Simulation summary

Crystal	Symmetry	Functional	Result
Fe2ZnGa(111) slab	P4/mmm	r²SCAN	surface energy 1.55 J/m^2
GaNb3N6	Cmc21	r²SCAN	net magnetization 0.00 μB per atom